First-principles data

When Pd4Au3Al in #139 is calculated with r2SCAN meta-GGA, the average DOS within approximately ±0.2 eV of the Fermi level is 0.191 states/eV per atom. We ran HSE06 hybrid DFT on Sr2Mg2HfScPt4 in C222 and found that its average DOS within approximately ±0.2 eV of the Fermi level is 0.395 states/eV per atom. We ran r2SCAN meta-GGA on Hg3Cu in #139 and found that its average DOS within approximately ±0.2 eV of the Fermi level is 0.315 states/eV per atom. When ScNb2Mn3 in #123 is calculated with HSE12s (remark: doubtful: the run may have ended in a false, metastable or unconverged electronic or spin state), the average DOS within approximately ±0.2 eV of the Fermi level is 0.430 states/eV per atom, the spin polarization near the Fermi level is -45.01 % and the largest on-site spin moment is 4.357 μB.